Computed values

We ran LAK on r2SCAN geometries on a Zn atom (bonded to 4 O; 3.81 Å from the defect) at an O vacancy (charge 0; the missing O was bonded to 4 Zn; nearest metals Zn at 1.4 Å, Zn at 1.6 Å, Zn at 1.7 Å, Zn at 2.3 Å and Zn at 3.1 Å) in non-crystalline In-Zn oxide of metal composition In:Zn = 1:2 (remark: such values missed their lab check; a learned potential made the glass) and found that its quadrupole coupling C_Q of ⁶⁷Zn is 12.8 MHz.

When an In atom (with a share of the trapped electrons; neighbours O at 2.13, 2.16, 2.23, 2.31 and 2.45 Å; nearest metal Ga at 2.72 Å; 1.86 Å from the defect) at an O vacancy (charge 0; the missing O was bonded to 2 In and 1 Ga; nearest metals Ga at 1.7 Å, In at 1.9 Å, In at 2.4 Å, In at 3.0 Å and Ga at 3.1 Å) in amorphous In-Ga oxide (In:Ga = 2:1) is calculated with r2SCAN ΔSCF (remark: not checked against measurements; a learned potential made the glass), the core-level In 3d binding-energy shift (relative to its element's mean in the defect-free film) is -0.29 eV.

When an O vacancy with 2 N in place of 2 O beside it (charge +6; 4.0 Å into the amorphous InGaZnO4 from the interface; nearest its centre are N at 1.0 Å, N at 1.0 Å and O at 2.6 Å) in a stack of a-SiO<sub>2</sub>-coated a-InGaZnO<sub>4</sub> (model structure 2) is calculated with PBEsol on HSE06 geometries (remark: atoms' shifts narrowly missed their lab check; one small model of the interface; includes a wider rearrangement of the stack; an unsure alignment; atoms move off their sites; the defect has rebonded away from its first site), the initial-state Zn 2p binding-energy shift caused by the defect (one atom 4.5 Å from the defect's centre) is 1.39 eV.

When a periodically ordered alloy containing 1 Re_Mo per 16 Mo lattice sites in Mo [Im-3m] (neutral Mo15Re cell of symmetry Pm-3m) is calculated with RPBE, the mean lattice constant a (of the host's cell) is 3.171 Å.

We ran ωB97M-V//ωB97X-D3(BJ) on the gas-phase dissociation SbH2(OtBu)⁻ → SbH2 + OtBu⁻ (remark: not checked against measurements) and found that its dissociation energy at 0 K is 1.01 eV.

When an N atom (in NH; bonded to H, and to 2 Ge of the surface) of reacted NH (inserted into a surface Ge-Ge bond) on Ge(100)-p(2×2) (clean, buckled dimers) (coverage 0.78 per nm²) is calculated with r2SCAN+rVV10 (remark: other products may be lower), the bond length N-H is 1.02 Å, the shortest bond length N-Ge (to the surface) is 1.81 Å, the longest bond length N-Ge (to the surface) is 1.95 Å and the height above the adsorbate-free surface's top heavy atom is 0.4 Å.

We ran DFT-r2SCAN on diffusion of the pair of substitutional Pd and a vacancy on Al sites along the Σ5 (210)[001] symmetric tilt grain boundary in L12 Al3Sc (remark: not checked against measurements) and found that its segregation energy from the same defect in bulk Al3Sc (negative if bound) is -1.77 eV.

When a Ga atom (bonded to 5 O at 1.88 to 1.96 Å) in Ga<sub>2</sub>O<sub>3</sub> in the amorphous phase (defect-free, quenched sample 6) is calculated with DFT-r2SCAN (remark: such values missed their lab check; a learned potential made the glass), the quadrupole coupling C_Q of ⁷¹Ga is 19.3 MHz and the field-gradient asymmetry η is 0.31.